Computed values

1. LuIn17As18 in R3m: r²SCAN0+SOC calculated width of the largest electronic gap close to EF 1.314 eV, calculated electronic gap between occupied and empty levels 1.314 eV
2. NaPSe3 in P-1, neutral Se vacancy (site 1 of 3), 30-atom cell: AM05 calculated width of the largest electronic gap close to EF 1.209 eV, calculated electronic gap between occupied and empty levels 1.209 eV
3. Sn4PtS8Se2 in Cm, Sb substituting for Se (site 2 of 2), 1 in 4: HSE06+D3(BJ) calculated width of the largest electronic gap close to EF 0.533 eV, calculated electronic gap between occupied and empty levels 0.000 eV
4. trigonal Hg1 S3 Te3 Zn5 in P3m1, neutral Zn on the Te site (ZnTe) (site 2 of 3), 36-atom cell: LC-ωPBE (remark: doubtful: a hybrid seldom loses a moment, so this one has probably kept a false state from its start) calculated width of the largest electronic gap close to EF 4.311 eV, calculated electronic gap between occupied and empty levels 4.311 eV, net spin magnetic moment per cell 0.000 μ_B, largest local magnetic moment (spin contribution) 0.000 μ_B
5. monoclinic Hg1 P2 in Cm: GW (G₀W₀@r²SCAN) calculated width of the largest electronic gap close to EF 0.975 eV, calculated electronic gap between occupied and empty levels 0.975 eV
6. rhombohedral As1 La1 Se1 Sr1 in R3m, Br substitutional on Se (BrSe), 1 in 7: optB88-vdW calculated width of the largest electronic gap close to EF 0.927 eV, calculated electronic gap between occupied and empty levels 0.000 eV
7. orthorhombic Ba2SiO4 in Pnma, Mg substitutional on Ba (MgBa) (20-fold site), 1 in 8: HSE06 calculated width of the largest electronic gap close to EF 5.509 eV, calculated electronic gap between occupied and empty levels 5.509 eV
8. tetragonal Mg2 P4 Si1 Sn1 in I-4: GW (G₀W₀@PBEsol) calculated width of the largest electronic gap close to EF 2.021 eV, calculated electronic gap between occupied and empty levels 2.021 eV
9. stibnite Sb2S3: HSE06 calculated width of the largest electronic gap close to EF 1.820 eV, calculated electronic gap between occupied and empty levels 1.820 eV [measured: band gap 1.72 eV (orthorhombic, 298 K, direct)]
10. triclinic Al3 B2 In1 P6 in P1: r²SCAN+D3(BJ) calculated width of the largest electronic gap close to EF 0.784 eV, calculated electronic gap between occupied and empty levels 0.784 eV
11. monoclinic Hf3 N8 Si3 in C2, Ge substitutional on Si (GeSi) (site 2 of 2), 1 in 6: HSE06@PBE calculated width of the largest electronic gap close to EF 3.067 eV, calculated electronic gap between occupied and empty levels 3.067 eV
12. Ge1 Te1, Se substitutional on Te (SeTe) in a sheet, 11.1% Se: HSE06 calculated width of the largest electronic gap close to EF 2.281 eV, calculated electronic gap between occupied and empty levels 2.281 eV
13. CaIrO3-type NaZnF3, neutral H at an interstitial site (H_i), 30-atom cell: ωB97X calculated width of the largest electronic gap close to EF 7.086 eV, calculated electronic gap between occupied and empty levels 0.000 eV
14. 1T-TiS2, Na substitutional on Ti (NaTi), 1 in 9: AK13 calculated width of the largest electronic gap close to EF 0.657 eV, calculated electronic gap between occupied and empty levels 0.000 eV [measured: undoped TiS2 (CdI2 type, P-3m1): band gap 0.3 eV (single crystal)]
15. Cd4S3Se in P-4m2, neutral Cd vacancy (next to 2 S and 2 Se), 32-atom cell: optB86b-vdW (remark: doubtful: the moment doesn't fit the electron count, so bands are partly filled on this k-mesh) calculated width of the largest electronic gap close to EF 0.877 eV, calculated electronic gap between occupied and empty levels 0.000 eV
16. zinc-blende MgSe: HSE06 calculated width of the largest electronic gap close to EF 3.651 eV, calculated electronic gap between occupied and empty levels 3.651 eV [measured: band gap 4.05 eV (zinc blende, 300 K)]
17. tetragonal As1 Li2 S4 Tl1 in I-42m, Pb substitutional on Li (PbLi), 1 in 8: HSE06 calculated width of the largest electronic gap close to EF 1.979 eV, calculated electronic gap between occupied and empty levels 0.000 eV
18. monoclinic As5 Ga4 In1 in Cm: HSE06 calculated width of the largest electronic gap close to EF 0.979 eV, calculated electronic gap between occupied and empty levels 0.979 eV [measured: Ga0.8In0.2As (alloy, F-43m): band gap 1.13 eV (film, 300 K, direct; epitaxial single crystal on (100) GaAs, n = 1e17-1e18 cm-3, electroreflectance)]
19. CaPdF4 in I4/mcm, Sr substituting for Ca, 1 in 4: r²SCAN0 (remark: doubtful) calculated width of the largest electronic gap close to EF 4.596 eV
20. rhombohedral I6 In1 Sr2 Tl1 in R3, neutral vacancy on the Sr sublattice (VSr) (site 1 of 2), 30-atom cell: DD-RSH-CAM calculated width of the largest electronic gap close to EF 2.781 eV, calculated electronic gap between occupied and empty levels 2.781 eV
21. ScInN2 in P3m1: HSE06 calculated width of the largest electronic gap close to EF 2.195 eV, calculated electronic gap between occupied and empty levels 2.195 eV
22. LiH2N, neutral Li vacancy in a sheet, 48-atom cell: HSEsol (remark: doubtful: a hybrid seldom loses a moment, so this one has probably kept a false state from its start) calculated width of the largest electronic gap close to EF 4.014 eV, calculated electronic gap between occupied and empty levels 0.000 eV, net spin magnetic moment per cell 0.000 μ_B, largest local magnetic moment (spin contribution) 0.000 μ_B
23. orthorhombic K1 Nb1 O3 in Amm2, Ru substitutional on Nb (RuNb), 1 in 8: HSE06 calculated width of the largest electronic gap close to EF 2.638 eV, calculated electronic gap between occupied and empty levels 2.638 eV, net spin magnetic moment per cell 3 μ_B, largest local magnetic moment (spin contribution) 1.584 μ_B
24. rhombohedral Al3 As8 In5 in R3m: N12 calculated width of the largest electronic gap close to EF 0.208 eV, calculated electronic gap between occupied and empty levels 0.208 eV
25. Zr2Sn3S10 in P-3m1, Al substituting for Sn (site 2 of 2), 1 in 9: optB88-vdW calculated width of the largest electronic gap close to EF 0.544 eV, calculated electronic gap between occupied and empty levels 0.000 eV
26. monoclinic Ag2 Hg1 Se2 Si1 Te2 in C2: HSE06 calculated width of the largest electronic gap close to EF 0.894 eV, calculated electronic gap between occupied and empty levels 0.894 eV
27. Sc4In3N7 in Immm, neutral Sc vacancy (site 1 of 2), 28-atom cell: HSE06 calculated width of the largest electronic gap close to EF 2.844 eV, calculated electronic gap between occupied and empty levels 0.000 eV
28. trigonal S2 Se8 Sn4 Zr1 in P3m1, Te substitutional on Se (TeSe) (site 5 of 8), 1 in 24: rVV10 calculated width of the largest electronic gap close to EF 0.228 eV, calculated electronic gap between occupied and empty levels 0.228 eV
29. monoclinic Al2 Ga1 P1 Sb2 in Cm, Si substitutional on P (SiP), 1 in 6: LDA calculated width of the largest electronic gap close to EF 0.677 eV, calculated electronic gap between occupied and empty levels 0.000 eV
30. LiO2Cl, sheet: HSEsol calculated width of the largest electronic gap close to EF 5.424 eV, calculated electronic gap between occupied and empty levels 5.424 eV
31. rhombohedral Au1 Na2 Rb3 Sb2 in R-3m: HSE06 calculated width of the largest electronic gap close to EF 1.379 eV, calculated electronic gap between occupied and empty levels 1.379 eV
32. trigonal Cd6 S2 Se3 Te1 in P31m: PBEsol calculated width of the largest electronic gap close to EF 0.726 eV, calculated electronic gap between occupied and empty levels 0.726 eV